At the r2SCAN meta-GGA level, trigonal VWTiC3 (space group P3m1) ((10-10) plane strained biaxially by +0.5%) (remark: without LO-TO splitting) shows a top zone-centre optical mode of 677 cm^-1.
At the AM05 level, Y2Pt3PdAl2 (space group P3m1) shows a mean atomic volume of 18.2 Å³/atom.
According to r2SCAN meta-GGA, orthorhombic NbCsS3 (space group Amm2) (remark: doubtful: it relaxed to a cell whose proportions differ from the given one's by over 8%) has a lowest zone-centre optic mode frequency (negative when imaginary) of 33.10 cm^-1.
At the B3LYP level, orthorhombic Pb4SrSe5 (space group Immm) shows a theoretical energy gap of 1.87 eV.
According to PET-OMAD-S (machine-learned potential), Cs2Te5 (space group C2/m) has a G_H of 8.21 GPa, a VRH Young's modulus of 21.20 GPa, an isotropic Poisson ratio (VRH) of 0.291, a longitudinal wave speed c_L in a polycrystal of 2.272 km s⁻¹, a polycrystalline transverse sound velocity of 1.233 km s⁻¹ and a θ_D from elastic constants of 120.0 K.
At the HSE06 hybrid DFT level, tetragonal Pd2TiCa (space group P4/mmm) (remark: doubtful) shows a ⟨v_F⟩ of 4.045 10⁵ m/s.
According to HSE06 hybrid DFT, monoclinic ordered Cd0.6Zn0.4Se0.6S0.2Te0.2 (space group Cm) has an average distance from Se to its 4 nearest neighbors of 2.568 Å and an average distance from S to its 4 nearest neighbors of 2.511 Å.
At the DFT (PBEsol) level, rhombohedral SnCoLa2 (space group R3m) ((11-20)-plane biaxial strain: +1.6%, cell clamped out of plane) shows a lowest zone-centre optic mode frequency (negative when imaginary) of 79.01 cm^-1.